According to r²SCAN ΔSCF on r²SCAN+rVV10 geometries, an F atom (bonded to 3 La of the surface; F-surface La 2.36 to 2.98 Å) of reacted XeF2 (split into Xe (on La) and 2 × F (on La)) on adsorbate-free hexagonal La2O3(0001) (coverage 0.83 per nm²) (remark: its lab check passed, but had no case like this; other products may be lower; a little less sure, as it converged slowly) has a F 1s core-level binding energy (CLBE, from the surface's pre-adsorption vacuum level, aligned to one measured peak) of 688.20 eV. At the HSE06 ΔSCF on r²SCAN+rVV10 geometries level, an F atom (bonded to C, and to Hf of the surface) of intact adsorbed hexafluorobutadiene on bare monoclinic HfO2(-111) (coverage 0.76 per nm²) (remark: its lab check passed, but had no case like this; at best metastable, as a reacted form is lower) shows a F 1s core-level binding energy (CLBE, from the surface's pre-adsorption vacuum level, aligned to one measured peak) of 691.65 eV. At the r²SCAN ΔSCF on HSE06+D3(BJ) geometries level, an added F atom (bonded to 1 Hf at 1.94 Å; 0.5 Å into the amorphous HfO2 from the interface) at an O vacancy with added F (charge +1; 0.5 Å into the amorphous HfO2 from the interface) in a stack of amorphous HfO2 on single-layer WSe2 (remark: atoms' shifts narrowly missed their lab check; one small model of the interface; includes a wider rearrangement of the stack; atoms move off their sites) shows a F 1s BE with respect to the VBM of monolayer WSe2 (calibrated to one measured peak) of 683.56 eV. At the r²SCAN ΔSCF on r²SCAN+rVV10 geometries level, an F atom (bonded to Mo, and to Ga of the surface; F-Mo 2.11 Å, F-surface Ga 2.04 Å; one of 2 alike) of intact adsorbed MoF6 on clean GaN(10-10) surface (coverage 1.01 per nm²) (remark: its lab check passed, but had no case like this) shows a F 1s core-level binding energy (CLBE, from the surface's pre-adsorption vacuum level, aligned to one measured peak) of 689.55 eV. At the PBEsol ΔSCF on r²SCAN+rVV10 geometries level, an F atom (bonded to Si, and to Al of the surface) of intact adsorbed SiF2 on bare α-Al2O3(0001) (coverage 0.73 per nm²) (remark: its lab check passed, but had no case like this; partly dissociated, with a bond stretched by over 18%; at best metastable, as a reacted form is lower) shows a F 1s core-level binding energy (CLBE, from the surface's pre-adsorption vacuum level, aligned to one measured peak) of 691.71 eV. At the r²SCAN ΔSCF level, an added F atom (bonded to 2 Hf at 2.04 to 2.23 Å and 1 Ti at 2.25 Å; 2.1 Å into the amorphous HfO2 from the electrode's outer plane) at F on O's site (2.1 Å into the amorphous HfO2 from the electrode's outer plane) in a stack of amorphous HfO2 and amorphous SiO2 between TiN(001) electrodes with 1.7 more O per nm² (remark: atoms' shifts narrowly missed their lab check; one small model of the interface; the stack has a lower, rebuilt form; the oxide's binding energies are probably too high) shows a F 1s core-electron binding energy (CEBE) from the Fermi level, with one-line calibration to experiment of 687.11 eV. At the HSE06 ΔSCF on r²SCAN+rVV10 geometries level, a surface F atom (bonded to Al; 0.1 Å below the adsorbate-free surface's top heavy atom; F-Al 1.68 Å) beside intact adsorbed SiH4 on AlN(0001), with three F for every four top Al atoms (coverage 1.00 per nm²) (remark: its lab check passed, but had no case like this; the slab has an unscreened polarization field; the slab's own field lowers the top's lines by roughly 0.55 eV against the substrate's; a bond of the surface opens) shows a F 1s core-level binding energy (CLBE, from the surface's pre-adsorption vacuum level, aligned to one measured peak) of 690.67 eV. According to r²SCAN ΔSCF on r²SCAN+rVV10 geometries, an F atom (in F5Mo; bonded to Mo; F-Mo 1.86 Å) of reacted MoF6 (split into F5Mo (on O and Y) and F (on Y)) on C-type (bixbyite) Y2O3(111) without adsorbates (coverage 0.52 per nm²) (remark: its lab check passed, but had no case like this; other products may be lower; less sure, as electrons probably drifted into a level that the hole pulls down) has a F 1s core-level binding energy (CLBE, from the surface's pre-adsorption vacuum level, aligned to one measured peak) of 689.65 eV.